formula; case; theory; remark; thermodynamic charge-state transition energy (0/-1) from the valence band top of In0.5Ga0.5As [eV]; EC − Et (0/-1, In0.5Ga0.5As) [eV]; defect level (0/-1) above EV of a-Al2O3 [eV]; EC − Et (0/-1, a-Al2O3) [eV]
interstitial H near the interface of Al2O3 on cation-terminated In0.5Ga0.5As(001); 7.3 Å into the In0.5Ga0.5As from interface 1, the upper cation-terminated (001) face of In0.5Ga0.5As against Al2O3, bonded to 1 As at charge +1, bonded to 1 Ga at charge -1; HSE06; "one site in one model; a metastable level; this method missed its lab check"; 0.44; 0.08; 2.84; 2.59